Calculated properties

BaSn2Te3 (P-3m1) (carriers: both) was studied in a thermal average over PBEsol's bands (fitted to HSE06's, with spin-orbit coupling), where its HSE06 conductivity effective mass of electrons equals 0.203 mₑ and its hole conductivity effective mass (HSE06 bands) equals 0.230 mₑ.
Within a thermal average over PBEsol's bands (fitted to HSE06's, with spin-orbit coupling), H4Na2Pd (I4/mmm) (carriers: electrons) is found to have a HSE06 conductivity effective mass of electrons of 0.492 mₑ.
Within a thermal average over PBEsol's bands (fitted to HSE06's), rock-salt BaO (carriers: electrons) is found to have a HSE06 conductivity effective mass of electrons of 0.510 mₑ.
Within a thermal average over PBEsol's bands (fitted to HSE06's, with spin-orbit coupling), chalcopyrite Sb2SiZn (carriers: electrons) is found to have a HSE06 conductivity effective mass of electrons of 0.241 mₑ.